Computed values

HISS run on CaLa2CSn (P4/mmm) finished: density of states within about 0.4 eV of the Fermi level = 0.137 states/eV per atom